Compound, Case, Method, Remark, Result
bare non-crystalline Al₂O₃, "C atom (in C2H6Ga; bonded to 3 H and Ga; one of 2 alike) of reacted GaMe3 (split into C2H6Ga (on O) and CH3 (on Al)), surface coverage 0.90 nm⁻²", r²SCAN+rVV10, "one small patch, and a learned potential made the glass; other products may be lower", C-H bond distance 1.09 angstrom; C-Ga bond distance 1.94 angstrom; vertical offset Δz from the highest non-H atom of the pre-adsorption surface 1.5 angstrom
half-monolayer (2×1) phase of O in triply coordinated sites on Mo(110), "C atom (in C8H21N2Si; bonded to 3 H and C; one of 6 alike) of reacted SiH2(NHtBu)2 (split into C8H21N2Si (on O) and H (on Mo)), surface coverage 0.55 nm⁻²", r²SCAN+rVV10, other products may be lower, C-H bond distance 1.09 angstrom; C–C bond length 1.52 angstrom; vertical offset Δz from the highest non-H atom of the pre-adsorption surface 2.6 angstrom
amorphous InGaZnO4 with 6.9 OH per nm², "C atom (in C4H11O3Si; bonded to 3 H and C; one of 2 alike) of the adsorbed product of the step O-Si(OEt)3* + H2O → O-Si(OH)(OEt)2* + EtOH (earlier: Si(OEt)4 binds at O-H and loses OEt as EtOH), coverage 0.86 per nm²", r²SCAN+rVV10, "one small patch, and a learned potential made the glass; the surface is metastable, as it has a lower form; the product may have lower forms", C-H bond distance 1.09 angstrom; C–C bond length 1.52 angstrom; vertical offset Δz from the highest non-H atom of the pre-adsorption surface 0.8 angstrom
"hydroxylated monoclinic HfO2(001), with 7.6 bridging OH per nm²", "C atom (bonded to 2 H, C and S) of intact adsorbed EtSH, coverage 0.95 per nm²", r²SCAN+rVV10, -, C-H bond distance 1.09 angstrom; C–C bond length 1.52 angstrom; C-S bond distance 1.83 angstrom; vertical offset Δz from the highest non-H atom of the pre-adsorption surface 2.4 angstrom
amorphous SiO2 with 2.1 OSiMe3 and 2.1 OH per nm², "C atom (in C5H8O2; bonded to H and 2 C) of reacted acetylacetone (enol) (turned into C6H11O2 (with CH3 from the slab, on Si)), coverage 0.69 per nm²", r²SCAN+rVV10, "one small patch, and a learned potential made the glass; the surface is metastable, as it has a lower form; other products may be lower", C-H bond distance 1.08 angstrom; d_min(C–C) 1.34 angstrom; longest C–C bond length 1.51 angstrom; vertical offset Δz from the highest non-H atom of the pre-adsorption surface 1.6 angstrom
β-Si₃N₄(0001) slab terminated by 6.0 OH and 6.0 NH per square nanometer of surface, "C atom (in C12H33HfN4; bonded to 3 H and C; one of 4 alike) of reacted Hf(NEtMe)4 (turned into C12H33HfN4 (with H from the slab, on O)), surface coverage 0.67 nm⁻²", r²SCAN+rVV10, "the surface is metastable, as it has a lower form; other products may be lower", C-H bond distance 1.09 angstrom; C–C bond length 1.53 angstrom; vertical offset Δz from the highest non-H atom of the pre-adsorption surface 5.9 angstrom
hydroxylated anatase TiO₂(001) surface (4.7 terminal OH/nm²), "C atom (bonded to H, C and N; 2.3 Å above the adsorbate-free surface's top heavy atom) of intact adsorbed imidazole, surface coverage 0.78 nm⁻²", r²SCAN+rVV10, the real surface's full reconstruction is left out, C-H bond distance 1.08 angstrom; C–C bond length 1.36 angstrom; C-N bond distance 1.38 angstrom
Si₀.₅Ge₀.₅(100)-(2×1) with the dangling bond of every dimer atom saturated by one Cl, "C atom (in C4H10AlO; bonded to 3 H and C; one of 2 alike) of reacted AlMe2(OiPr) (split into C4H10AlClO (with Cl from the slab, with no bond to the surface) and CH3 (on Ge)), surface coverage 0.82 nm⁻²", r²SCAN+rVV10, one random arrangement of the alloy; other products may be lower, C-H bond distance 1.09 angstrom; C–C bond length 1.52 angstrom; vertical offset Δz from the highest non-H atom of the pre-adsorption surface 3.0 angstrom
"fluorinated wurtzite ZnO(101̄0) slab, 11.9 F per nm²", "C atom (bonded to H, N and C; one of 2 alike) of intact adsorbed pyridine, surface coverage 0.75 nm⁻²", r²SCAN+rVV10, "the surface is metastable, as it has a lower form; a bond of the surface opens", C-H bond distance 1.08 angstrom; C-N bond distance 1.34 angstrom; C–C bond length 1.38 angstrom; vertical offset Δz from the highest non-H atom of the pre-adsorption surface 1.5 angstrom
adsorbate-free Ta (110) facet, "C atom (bonded to H and 2 O, and to Ta of the surface) of intact adsorbed HCOOH, surface coverage 0.81 nm⁻²", r²SCAN+rVV10, -, C-H bond distance 1.09 angstrom; smallest bonded C–O distance 1.41 angstrom; largest bond length d(C–O) 1.48 angstrom; r(C_ads–Ta_surf) 2.23 angstrom; vertical offset Δz from the highest non-H atom of the pre-adsorption surface 1.9 angstrom